formula  space group  theory  calculated band gap [eV]
Cd3Ga4MoO12  Ia-3  HSE06  2.90